{"formula": "Al₂Te₃ (aluminum telluride)", "sg": "Imm2", "xc": "hybrid DFT (HSE06)", "calculated direct band gap [eV]": 1.71, "calculated E_g^SOC [eV]": 1.65, "experimental value": "Al2Te3 (hexagonal, P63mc): band gap 2.3 eV"}
{"formula": "Ba₂PdO₃ (barium palladium oxide)", "sg": "Immm", "xc": "r²SCAN+rVV10", "net magnetic moment μ [Bohr magnetons per atom]": 0.00}
{"formula": "Rb₆BaSnNb₆O₂₁", "sg": "R3", "xc": "DFT-PBEsol", "D_calc [g/cm³]": 5.90, "ΔE vs. competing phases [meV/atom]": 24}
{"formula": "SnICl", "sg": "Pmn2₁", "case": "carriers: electrons", "xc": "hybrid DFT (HSE06)", "m_e* (HSE06, lightest direction) [m₀]": 0.42, "HSE06 electron effective mass along the heaviest direction [m₀]": 1.65, "assured HSE06 electron DOS effective mass [m₀]": 1.23, "electron complexity factor (HSE06)": 2.2, "assured HSE06 conduction-band complexity factor": 2.2, "HSE06 minimum direct CB1–CB2 splitting near the CBM [eV]": 0.00}